Calculated properties

A B–H defect pair (B$_{Be}$–H$_{i}$) in alpha-BeO (in its lowest form at each charge) was studied in HSE06 hybrid DFT (remark: not checked against measurements), where its (0/-2) charge transition level above the VBM at -1.5% hydrostatic volume change equals 7.754 eV, its (0/-2) charge transition level above the VBM at +1.5% hydrostatic volume change equals 7.507 eV, its CTL (0/-2) referenced to the valence band edge, -2% in-plane biaxial strain on (001) equals 7.908 eV, its CTL (0/-2) referenced to the valence band edge, +2% in-plane biaxial strain on (001) equals 7.204 eV, its thermodynamic transition level (0/-2) relative to the valence band maximum, uniaxial stress along [100] giving -1% strain, energetically preferred orientation equals 7.684 eV and its thermodynamic transition level (0/-2) relative to the valence band maximum, uniaxial stress along [100] giving +1% strain, energetically preferred orientation equals 7.536 eV.
A Cl–P defect pair (Cl$_{C}$–P$_{C}$) in 4H-SiC [P6$_{3}$mc] (in its lowest form at each charge) was studied in HSE06 hybrid DFT (remark: the pair may not be bound; its two charges lie on unlike sites or axes; not checked against measurements), where its (+1/0) charge transition level above the VBM at -1.5% hydrostatic volume change equals 2.470 eV, its (+1/0) charge transition level above the VBM at +1.5% hydrostatic volume change equals 2.428 eV, its CTL (+1/0) referenced to the valence band edge, -2% in-plane biaxial strain on (001) equals 2.473 eV, its CTL (+1/0) referenced to the valence band edge, +2% in-plane biaxial strain on (001) equals 2.252 eV, its thermodynamic transition level (+1/0) relative to the valence band maximum, uniaxial stress along [100] giving -1% strain, energetically preferred orientation equals 2.389 eV and its thermodynamic transition level (+1/0) relative to the valence band maximum, uniaxial stress along [100] giving +1% strain, energetically preferred orientation equals 2.407 eV.
An Al–O defect pair (Al$_{Y}$–O$_{i}$) in cubic Y$_{2}$O$_{3}$ (in its lowest form at each charge) was studied in HSE06 hybrid DFT (remark: not checked against measurements), where its (0/-2) charge transition level above the VBM at -1.5% hydrostatic volume change equals 2.485 eV, its (0/-2) charge transition level above the VBM at +1.5% hydrostatic volume change equals 2.293 eV, its (0/-2) transition level above the valence band maximum under -2% biaxial (001) in-plane strain, for the lowest-energy orientation equals 2.491 eV, its thermodynamic transition level (0/-2) relative to the valence band maximum, uniaxial stress along [110] giving -1% strain, energetically preferred orientation equals 2.388 eV and its thermodynamic transition level (0/-2) relative to the valence band maximum, uniaxial stress along [110] giving +1% strain, energetically preferred orientation equals 2.334 eV.
Within HSE06 hybrid DFT, a N–Ti defect pair (N$_{O}$–Ti$_{Hf}$) in ZrHfO$_{4}$ [Pc] (an ordered alloy, in its lowest form at each charge) (remark: its two charges lie on unlike sites or axes; not checked against measurements) is found to have a (+1/-1) charge transition level above the VBM at -1.5% hydrostatic volume change of 2.139 eV, a (+1/-1) charge transition level above the VBM at +1.5% hydrostatic volume change of 2.143 eV, a CTL (+1/-1) referenced to the valence band edge, -2% in-plane biaxial strain on (001) of 2.150 eV, a CTL (+1/-1) referenced to the valence band edge, +2% in-plane biaxial strain on (001) of 2.120 eV, a thermodynamic transition level ε(+1/-1) relative to the valence band maximum, uniaxial stress along [100] giving -1% strain of 2.152 eV and a thermodynamic transition level ε(+1/-1) relative to the valence band maximum, uniaxial stress along [100] giving +1% strain of 2.127 eV.
Within HSE06 hybrid DFT, a La–La defect pair (La$_{Al}$–La$_{Al}$) in alpha-Al$_{2}$O$_{3}$ (in its lowest form at each charge) (remark: the supercell may bias an open shell's anisotropy; not checked against measurements) is found to have a (0/-1) charge transition level above the VBM at -1.5% hydrostatic volume change of 8.150 eV, a CTL (0/-1) referenced to the valence band edge, -2% in-plane biaxial strain on (001) of 8.027 eV, a thermodynamic transition level (0/-1) relative to the valence band maximum, uniaxial stress along [100] giving -1% strain, energetically preferred orientation of 8.034 eV and a thermodynamic transition level (0/-1) relative to the valence band maximum, uniaxial stress along [100] giving +1% strain, energetically preferred orientation of 8.002 eV.
Substitutional Os (Os$_{Ge}$) in Ge-I (in its lowest form at each charge) was studied in HSE06 hybrid DFT (remark: a charge isn't stable at this strain), where its (0/-1) charge transition level above the VBM at -1.5% hydrostatic volume change equals 0.809 eV, its (0/-1) charge transition level above the VBM at +1.5% hydrostatic volume change equals 0.783 eV, its (0/-1) transition level above the valence band maximum under +2% biaxial (001) in-plane strain, for the lowest-energy orientation equals 0.538 eV, its thermodynamic transition level (0/-1) relative to the valence band maximum, uniaxial stress along [110] giving -1% strain, energetically preferred orientation equals 0.715 eV and its thermodynamic transition level (0/-1) relative to the valence band maximum, uniaxial stress along [110] giving +1% strain, energetically preferred orientation equals 0.701 eV.
Within HSE06 hybrid DFT, a Ga–Se defect pair (Ga$_{Si}$–Se$_{Si}$) in diamond cubic Si (in its lowest form at each charge) is found to have a (+1/0) charge transition level above the VBM at -1.5% hydrostatic volume change of 0.937 eV, a (+1/0) charge transition level above the VBM at +1.5% hydrostatic volume change of 0.955 eV, a (+1/0) transition level above the valence band maximum under -2% biaxial (001) in-plane strain, for the lowest-energy orientation of 0.806 eV, a (+1/0) transition level above the valence band maximum under +2% biaxial (001) in-plane strain, for the lowest-energy orientation of 0.757 eV, a thermodynamic transition level (+1/0) relative to the valence band maximum, uniaxial stress along [110] giving -1% strain, energetically preferred orientation of 0.853 eV and a thermodynamic transition level (+1/0) relative to the valence band maximum, uniaxial stress along [110] giving +1% strain, energetically preferred orientation of 0.887 eV.
A F–Mg defect pair (F$_{O}$–Mg$_{Hf}$) in polar orthorhombic HfO$_{2}$ [Pca2$_{1}$] (in its lowest form at each charge) was studied in HSE06 hybrid DFT (remark: not checked against measurements), where its (-1/-3) charge transition level above the VBM at -1.5% hydrostatic volume change equals 5.845 eV, its (-1/-3) charge transition level above the VBM at +1.5% hydrostatic volume change equals 5.728 eV, its CTL (-1/-3) referenced to the valence band edge, -2% in-plane biaxial strain on (001) equals 5.754 eV, its CTL (-1/-3) referenced to the valence band edge, +2% in-plane biaxial strain on (001) equals 5.744 eV, its thermodynamic transition level ε(-1/-3) relative to the valence band maximum, uniaxial stress along [100] giving -1% strain equals 5.773 eV and its thermodynamic transition level ε(-1/-3) relative to the valence band maximum, uniaxial stress along [100] giving +1% strain equals 5.794 eV.
Within HSE06 hybrid DFT, Sn on In's site next to a vacancy of In in zinc-blende InP [F-43m] (in its lowest form at each charge) is found to have a (-1/-2) charge transition level above the VBM at -1.5% hydrostatic volume change of 0.677 eV, a (-1/-2) charge transition level above the VBM at +1.5% hydrostatic volume change of 0.750 eV, a (-1/-2) transition level above the valence band maximum under -2% biaxial (001) in-plane strain, for the lowest-energy orientation of 0.622 eV, a (-1/-2) transition level above the valence band maximum under +2% biaxial (001) in-plane strain, for the lowest-energy orientation of 0.652 eV, a thermodynamic transition level (-1/-2) relative to the valence band maximum, uniaxial stress along [110] giving -1% strain, energetically preferred orientation of 0.670 eV and a thermodynamic transition level (-1/-2) relative to the valence band maximum, uniaxial stress along [110] giving +1% strain, energetically preferred orientation of 0.696 eV.
Within HSE06 hybrid DFT, a S–Sn defect pair (S$_{O}$–Sn$_{Si}$) in alpha-quartz SiO$_{2}$ [P3$_{2}$21] (in its lowest form at each charge) (remark: the supercell may bias an open shell's anisotropy; not checked against measurements) is found to have a (0/-1) charge transition level above the VBM at -1.5% hydrostatic volume change of 6.089 eV, a (0/-1) charge transition level above the VBM at +1.5% hydrostatic volume change of 6.023 eV, a CTL (0/-1) referenced to the valence band edge, -2% in-plane biaxial strain on (001) of 6.123 eV, a thermodynamic transition level (0/-1) relative to the valence band maximum, uniaxial stress along [100] giving -1% strain, energetically preferred orientation of 6.070 eV and a thermodynamic transition level (0/-1) relative to the valence band maximum, uniaxial stress along [100] giving +1% strain, energetically preferred orientation of 6.036 eV.